tetragonal La$_2$W [#139]
functional: DFT (PBEsol)
formation energy per atom: 0.57 eV per atom

orthorhombic MnFeCo$_{20}$Pt$_2$ [#38]
functional: BEEF-vdW
remark: doubtful: it includes the strain energy of another functional's geometry
formation energy per atom: 0.05 eV per atom

rhombohedral Mn$_2$CuC [#166]
functional: optB86b-vdW
remark: doubtful: it includes the strain energy of another functional's geometry
formation energy per atom: 0.08 eV per atom

Ge4SSeTe2 [C2/m]
functional: DFT (r2SCAN)
formation energy per atom: -0.05 eV per atom

chalcopyrite CdSiAs2 [I-42d]
functional: AM05
formation energy per atom: -0.11 eV per atom
measured: formation enthalpy = -74.5 kJ/mol

TaTi2 [Fd-3m]
functional: r2SCAN+rVV10
remark: doubtful: it includes the strain energy of another functional's geometry
formation energy per atom: 0.19 eV per atom

rhombohedral Ca$_4$As$_2$HBr [#160], R3m order with 30% unlike pairs
functional: BEEF-vdW
remark: doubtful: it includes the strain energy of another functional's geometry
formation energy per atom: -1.12 eV per atom

orthorhombic VWB$_4$ [#51]
functional: DFT (PBEsol)
formation energy per atom: -0.46 eV per atom

monoclinic Co$_2$PdNi$_2$ [#12]
functional: optPBE-vdW
remark: doubtful: it includes the strain energy of another functional's geometry
formation energy per atom: 0.06 eV per atom

trigonal InSbSSe$_2$ [#156]
functional: hybrid DFT (HSE06)
remark: doubtful: it includes the strain energy of another functional's geometry
formation energy per atom: -0.41 eV per atom

BeAg2SiS4 [C2], C2-type ordering
functional: DFT (PBEsol)
formation energy per atom: -0.48 eV per atom

FeRh4AuGa2 [P4/mmm]
functional: DFT (PBEsol)
formation energy per atom: -0.32 eV per atom

orthorhombic Fe$_5$Co$_6$Ga [#71]
functional: DFT (PBEsol)
formation energy per atom: -0.09 eV per atom

cubic Zr$_4$Pt$_7$Ge$_6$ [#229]
functional: DFT (PBEsol)
formation energy per atom: -0.77 eV per atom

hexagonal NbMnC [#189]
functional: DFT (PBEsol)
formation energy per atom: -0.35 eV per atom

monoclinic Sr$_2$GeO$_2$S$_2$ [#12]
functional: MACE-MPA-0 (machine-learned potential)
formation energy per atom: -1.90 eV per atom

orthorhombic Ge$_2$Si$_2$C [#44]
functional: WC
remark: doubtful: it includes the strain energy of another functional's geometry
formation energy per atom: 0.40 eV per atom

rhombohedral ScSbY$_2$O$_6$ [#146]
functional: DFT (PBEsol)
formation energy per atom: -3.01 eV per atom

trigonal Cd$_5$Hg$_3$S$_8$ [#156], P3m1 order with 25% unlike pairs
functional: DFT (PBEsol)
formation energy per atom: -0.48 eV per atom

NaRhAs [P213]
functional: SevenNet-0 (machine-learned potential)
formation energy per atom: -0.33 eV per atom

tetragonal BaSb$_4$O$_6$ [#123]
functional: r2SCAN+rVV10
remark: doubtful: it includes the strain energy of another functional's geometry
formation energy per atom: -1.45 eV per atom

cubic Ag$_3$TlTiS$_4$ [#215]
functional: BEEF-vdW
formation energy per atom: -0.62 eV per atom

monoclinic C$_4$H$_4$I$_2$HgN$_2$ [#15]
functional: HSE06+D3(BJ)
remark: doubtful: it includes the strain energy of another functional's geometry
formation energy per atom: -0.07 eV per atom

hexagonal Lu$_3$Sb$_2$Te [#194]
functional: PET-MAD-S 1.6 (machine-learned potential)
formation energy per atom: -1.32 eV per atom